Computed values

* cubic Sc2O3 (Ia-3), F on O's site next to Mg on Sc's site: HSE06 (remark: a level of F_O–Mg_Sc(-2) may be missing) binding energy of the complex for Fermi level at the conduction band minimum (isolated defects minus complex) -0.04 eV
* monoclinic HfO2, C-vacancy pair (C_O–V_O): r2SCAN (remark: C_O–v_O(+6) may not be converged) binding energy of the complex for (C_O-V_O)⁶⁺ from C_O⁴⁺ + V_O²⁺ (isolated defects minus complex) -0.59 eV
* 2H-MoS2, O-O pair (O_S–O_S): r2SCAN binding energy of the complex for (O_S-O_S)⁰ from O_S⁰ + O_S⁰ (isolated defects minus complex) 0.20 eV
* rutile SnO2 (P42/mnm), Ga on Sn's site next to interstitial H: r2SCAN binding energy of the complex for (Ga_Sn-H_i)⁰ from Ga_Sn⁻ + H_i⁺ (isolated defects minus complex) 0.79 eV
* α-quartz SiO2 (No. 154), Ga-Mg pair (Ga_Si–Mg_Si): r2SCAN (remark: Ga_Si–Mg_Si(-3) may not be converged) binding energy of the complex for (Ga_Si-Mg_Si)³⁻ from Ga_Si⁻ + Mg_Si²⁻ (isolated defects minus complex) -2.11 eV
* bixbyite In2O3, F-F pair (F_i–F_i): HSE06 (remark: F_i–F_i can rearrange into a lower defect; F_i can rearrange into a lower defect) binding energy of the complex for (F_i-F_i)⁻ from F_i⁻ + F_i⁰ (isolated defects minus complex) 0.20 eV, binding energy of the complex for (F_i-F_i)²⁻ from F_i⁻ + F_i⁻ (isolated defects minus complex) -0.21 eV
* GaP, vacancy-H pair (V_P–H_i): HSE06 (remark: v_P–H_i can rearrange into a lower defect; v_P can rearrange into a lower defect) binding energy of the complex for (V_P-H_i)²⁺ from V_P⁺ + H_i⁺ (isolated defects minus complex) 1.37 eV, binding energy of the complex for (V_P-H_i)⁰ from V_P⁻ + H_i⁺ (isolated defects minus complex) 2.00 eV, binding energy of the complex for (V_P-H_i)⁻ from V_P⁰ + H_i⁻ (isolated defects minus complex) 1.97 eV
* β-Si3N4, Al-C pair (Al_Si–C_Si): PBE0 (remark: the host may rearrange around Al_Si–C_Si(+1)) binding energy of the complex for (Al_Si-C_Si)⁺ from Al_Si⁰ + C_Si⁺ (isolated defects minus complex) 0.62 eV